crystal	space group	case	method	remark	surface energy σ [J/m^2]
Mg<sub>4</sub>ZnIn<sub>5</sub>	P-1	(100)-oriented surface, slab thickness = 10.1 Å	PBEsol+D3(BJ)	doubtful: it includes the strain energy of another functional's geometry	1.00
Sc5SbSe5	C2/m	(100) surface, 5.8 Å film	MACE-MPA-0 (machine-learned potential)	-	1.22
LaNiBi	F-43m	(110) surface, 9.4 Å film	BLYP	-	0.60
LaScC	Pmmn	(010)-oriented surface, slab thickness = 18.3 Å	PBEsol	-	0.93
BaAgGaGe<sub>2</sub>	I-4m2	(100)-oriented surface, slab thickness = 4.6 Å	optB86b-vdW	doubtful: it includes the strain energy of another functional's geometry	0.83
TaVO5	P4/n	(100) surface, 10.2 Å film	MS1	doubtful: it includes the strain energy of another functional's geometry	0.81
BaIrIn2	R3m	(11-20) surface, 7.0 Å film	r²SCAN	-	0.70
MnAu5Cu6	Immm	(001) surface, 17.8 Å film	PBEsol	-	1.41
Hf<sub>2</sub>Ti<sub>3</sub>CN<sub>4</sub>	I4mm	(110)-oriented surface, slab thickness = 6.5 Å	r²SCAN	-	1.52
Pd4P	I41/a	(001) surface, 8.3 Å film	r2SCAN+SOC	doubtful: it includes the strain energy of another functional's geometry	1.55
TiPdNiSn	F-43m	(110) surface, 6.6 Å film	r2SCAN+rVV10	-	1.68
Sc<sub>3</sub>Rh<sub>2</sub>Ag	P4/mmm	(110)-oriented surface, slab thickness = 4.5 Å	BEEF-vdW	doubtful: it includes the strain energy of another functional's geometry	1.27
MgNi<sub>2</sub>Ga	P4/mmm	(110)-oriented surface, slab thickness = 6.2 Å	MACE-MPA-0 (machine-learned potential)	-	1.12
Ta8Pt	I4/mmm	(100) surface, 9.6 Å film	HSE06	doubtful: it includes the strain energy of another functional's geometry	3.37
SrRh2Bi2	P21/m	(010) surface, 9.5 Å film	PBEsol	doubtful: the cells may differ in a second way, such as a distortion that only some of them made, so their differences needn't come from the stated change	0.76
Zr<sub>2</sub>C	R-3m	(10-11)-oriented surface, slab thickness = 11.3 Å	LDA	doubtful: it includes the strain energy of another functional's geometry	2.47